Q: What does r²SCAN on r²SCAN+rVV10 geometries give for a freestanding (010)-oriented ZrO₂ thin film 6 cation layers thick, cut from the ferroelectric orthorhombic Pca2_1 phase (polar axis c, 2×1 cell, bare, doped with 1 Al for Zr and 1 interstitial H per 54 Å² cell, dopants in the second cation layer) (remark: the same calculation in r2SCAN+rVV10 missed its lab check)?
A: The segregation energy relative to the film center (negative = favorable) is -0.701 eV per Al.

Q: What does one-shot HSE06 on r²SCAN+rVV10 orbitals and geometries give for a free-standing (110)-cut membrane of rutile-structured TiO₂ (P42/mnm) comprising 6 cationic layers (2×1 cell, bare, doped with 1 Al for Ti and 1 interstitial H per 38 Å² cell, dopants in the second cation layer) (remark: the same calculation in r2SCAN+rVV10 missed its lab check)?
A: The segregation energy relative to the film center (negative = favorable) is -0.181 eV per Al.